When P impurity at the bcc Mo Σ9 (114)[1-10] symmetric tilt GB (1.19 at/nm² of solute) is calculated with RPBE (remark: the same calculation in r2SCAN missed its lab check), the strongest-binding-site segregation energy, relative to the most stable site in bulk Mo (negative if bound) is -1.92 eV.